r²SCAN run on SiO2 on Si0.75Ge0.25(001) strained to Si, Si dangling bond (backed by two Si and one Ge, a centre of the Pb family) with added H near the interface, 0.9 Å into the Si0.75Ge0.25 from interface 1 (remark: one site in one model; this method missed its lab check) finished: equilibrium Si-H bond length, charge state 0 = 1.490 Å, harmonic-approximation Si-H stretch wavenumber ν̃ at q = 0 = 2183 1/cm, anharmonic Si-H stretch LVM frequency, charge state 0 = 2115 1/cm, harmonic Si-D bond-stretching wavenumber, charge state q = 0 = 1570 1/cm, anharmonic Si-D stretching frequency, charge state 0 = 1535 1/cm
r²SCAN run on Si DB (N_3 back-bonds) with added H near the Si3N4/GaN(1-100) interface, 5.0 Å into the amorphous Si3N4 from interface 2 (remark: one site in one model; this method missed its lab check) finished: equilibrium Si-H bond length, charge state 0 = 1.461 Å, harmonic-approximation Si-H stretch wavenumber ν̃ at q = 0 = 2344 1/cm, anharmonic Si-H stretch LVM frequency, charge state 0 = 2284 1/cm, harmonic Si-D bond-stretching wavenumber, charge state q = 0 = 1686 1/cm, anharmonic Si-D stretching frequency, charge state 0 = 1655 1/cm
r²SCAN run on O vacancy with added H near the interface of orthorhombic Hf0.5Zr0.5O2(100) on amorphous SiO2, 5.7 Å into the amorphous SiO2 from interface 1 (remark: one site in one model; this method missed its lab check) finished: equilibrium Si-H bond length, charge state +1 = 1.455 Å, harmonic-approximation Si-H stretch wavenumber ν̃ at q = +1 = 2386 1/cm, anharmonic Si-H stretch LVM frequency, charge state +1 = 2327 1/cm, harmonic Si-D bond-stretching wavenumber, charge state q = +1 = 1717 1/cm, anharmonic Si-D stretching frequency, charge state +1 = 1686 1/cm